Na4SnSe4 (space group P-421c, no. 114) by r²SCAN+rVV10 => formation energy -1.09 eV/atom